Q: What does r²SCAN+rVV10 give for RuCpEt(CO)2 adsorbed on Ru(0001), with a full layer of H in fcc hollows (molecularly adsorbed at 0.99 per nm²)?
A: The shortest nonbonded distance from adsorbate H to surface Ru is 2.62 Å.